{"formula": "a-Si3N4 slab terminated by NH2 (4.3 nm⁻²) and NH (4.3 nm⁻²)", "case": "reaction NH2* + toluidine → C7H8N* + NH3 (toluidine = p-toluidine), in-plane cell area 1.16 nm²", "xc": "HSE06-D3(BJ)//r²SCAN+rVV10", "remark": "not checked against measurements; its edge-sharing tetrahedra may be unusually reactive; one patch of a glass that a learned potential made; the slab has a lower form", "ΔE_rxn (separated reactants → adsorbed products) [eV]": -0.86, "reaction energy between isolated reactants and isolated products [eV]": -0.35, "byproduct desorption energy, E_des [eV]": 0.51}
{"formula": "the reaction hfac* + H2O2* → Hhfac* + OOH* on Ir(111)", "case": "Hhfac: hexafluoroacetylacetone (enol), hfac: hexafluoroacetylacetonate", "xc": "r²SCAN+rVV10//rev-vdW-DF2", "remark": "not checked against measurements", "reaction energy for separately adsorbed reactants and products [eV]": -0.03}